Calculated properties

[DFT (LDA)] Ta7Ni intermetallic (I4/mmm): density of states within about 0.2 eV of the Fermi level = 0.751 states/eV per atom
[SevenNet-l3i5+D3(BJ) (machine-learned potential)] ordered TiSi0.5Ge0.5O4 (I-4m2): lowest optical phonon at the zone centre (negative if imaginary) = 125.8 cm⁻¹
[DFT-PBEsol] Mg4GaPb intermetallic (Imma): energy of formation = -0.1 eV/atom
[evGW0@PBEsol] Ge2SeTe, sheet: calculated band gap = 0.9 eV
[LAK] Zr2Fe2GeSb (I-42d), ferromagnetic: net moment = 0.5 μB/atom
[DFT-HSE06] Ag2GeSSe2 (Cmc2_1), -2.4% (001) biaxial strain: calculated smallest direct gap = 1.298 eV, energy relative to the unstrained cell = 7.185 meV/atom, mean in-plane stress, positive in tension = -1.945 GPa
[B3LYP] ScPbIO6 (P312), fixed GaPbIO6 cell: calculated smallest direct gap = 3.728 eV
[SevenNet-l3i5 (machine-learned potential)] Ni2VTaO6 (nickel vanadium tantalum oxide) (R3): lowest optical phonon at the zone centre (negative if imaginary) = 120.2 cm⁻¹
[DFT-HSE06] bronze-phase TiO2, shear strain of +2.25% between the [001] and [010] directions: mean distance to the nearest neighbour = 1.843 Å, shortest distance from Ti to its first shell of neighbours = 1.753 Å, longest distance from Ti to its first shell of neighbours = 2.119 Å
[DFT-PBEsol] alpha-Bi2O3, uniaxially strained by -1% along [100]: hole mass (harmonic mean over directions) = 1.258 m_e, energy relative to the unstrained cell = 0.358 meV/atom, uniaxial stress, positive in tension = -0.657 GPa
[PET-MAD-S 1.6 (machine-learned potential)] Ir4CuAuZn6 intermetallic (C2/m), Immm configuration: volume = 14 Å³/atom
[DFT-r2SCAN] BaAl2ZrO6 (barium aluminum zirconium oxide) (R-3): volume = 14 Å³/atom
[WC] Ti3Fe4Ga intermetallic (P4/mmm): calculated band gap = 0.0 eV
[DFT-r2SCAN] CuCN2 (R-3m), -4.5% uniaxial deformation along [0001], cell otherwise fixed: mean distance to the nearest neighbour = 1.439 Å, shortest distance from N to its first shell of neighbours = 1.225 Å, longest distance from N to its first shell of neighbours = 1.225 Å
[DFT-r2SCAN] Ag3AuTe2 (I4132): lattice constant a = 10.46 Å, density = 8.998 g/cm³, mean distance to the nearest neighbour = 2.794 Å; vs observed: a = 10.38 Å (petzite, cubic), density 9.214 g/cm³ (petzite, X-ray)
[rMS-RPBEl] Pb6Se5Te (P-3m1): calculated band gap = 0.5 eV